Calculated properties

ωB97M-V//ωB97X-D3(BJ) gives the gas-phase dissociation SbMe2(NiPr2)⁻ → SbMe2 + NiPr2⁻ (remark: not checked against measurements; the ion is at best metastable) a D(0 K) of 0.83 eV.
HISS predicts that an O vacancy with added 2 H near the interface of orthorhombic Hf0.5Zr0.5O2(100) on amorphous SiO2 (1.9 Å into the amorphous SiO2 from interface 1) (remark: one site in one model; not checked against measurements) has an E_bind(2 H) referenced to free atoms, positive for binding, q = +1 for both initial and final states of 5.26 eV and a binding energy (positive if bound) relative to 2 free H atoms (Fermi level at the CBM of orthorhombic Hf0.5Zr0.5O2) of 6.51 eV.